Within the study of a molecule's splitting in DFT (r²SCAN, on a path from the gas that only a learned potential relaxed), the (104) surface of Tb4PdZn3 in P4/mmm (remark: on (104)) is found to have an energy barrier for dissociating gaseous H₂S on the surface (r²SCAN) of 0.00 eV.
Within DFT (r2SCAN), a Pd₂PtP(011) slab in Pnma, No. 62 (remark: on (011), with the saddle 0.33 eV below the gas) is found to have an energy barrier for dissociating gaseous H₂S on the surface (r²SCAN) of 0.00 eV.
a La₅Pd₂Sb(001) slab in I4/mcm, No. 140 was studied in DFT (r2SCAN) (remark: on the Sb side of (001), with the saddle 0.63 eV below the gas), where its energy barrier for dissociating gaseous H₂S on the surface (r²SCAN) equals 0.00 eV.
Within the study of a molecule's splitting in DFT (r²SCAN, on a path from the gas that only a learned potential relaxed), the (10-10) surface of MgNi3B2 in P6422 (remark: on the MgNi side of (10−10)) is found to have an energy barrier for dissociating gaseous H₂S on the surface (r²SCAN) of 0.00 eV.
Within DFT (r2SCAN), the (010) surface of TmNiGa4 in Cmcm (remark: on (010), with the saddle 0.55 eV below the gas) is found to have an energy barrier for dissociating gaseous H₂S on the surface (r²SCAN) of 0.00 eV.
The (0001) surface of Sr3Pd7B2 in R-3m was studied in DFT (r2SCAN) (remark: on (0001), with the saddle 0.57 eV below the gas), where its energy barrier for dissociating gaseous H₂S on the surface (r²SCAN) equals 0.00 eV.
Within DFT (r2SCAN), a BaPd₂Zn₃(112̄1) slab in P6/mmm, No. 191 (remark: on (11−21), with the saddle 0.47 eV below the gas) is found to have an energy barrier for dissociating gaseous H₂S on the surface (r²SCAN) of 0.00 eV.
Within DFT (r2SCAN), a Fe₂Pt₃(100) slab in Fdd2, No. 43 (remark: on (100), with the saddle 0.57 eV below the gas) is found to have an energy barrier for dissociating gaseous H₂S on the surface (r²SCAN) of 0.00 eV.
a LaPd₂Ga₂(112) slab in P4/nmm, No. 129 was studied in DFT (r2SCAN) (remark: on (112), with the saddle 0.61 eV below the gas), where its energy barrier for dissociating gaseous H₂S on the surface (r²SCAN) equals 0.00 eV.
a Zr₆PtBi₂(101̄0) slab in P6̄2m, No. 189 was studied in the study of a molecule's splitting in DFT (r²SCAN, on a path from the gas that only a learned potential relaxed) (remark: on (10−10)), where its energy barrier for dissociating gaseous H₂S on the surface (r²SCAN) equals 0.00 eV.
Within DFT (r2SCAN), the (100) surface of BaPd2Bi2 in P21/m (remark: on (100), with the saddle 0.66 eV below the gas) is found to have an energy barrier for dissociating gaseous H₂S on the surface (r²SCAN) of 0.00 eV.
Within the study of a molecule's splitting in DFT (r²SCAN, on a path from the gas that only a learned potential relaxed), the (20-1) surface of YMg5Pd6 in Cmmm (remark: on (20−1)) is found to have an energy barrier for dissociating gaseous H₂S on the surface (r²SCAN) of 0.00 eV.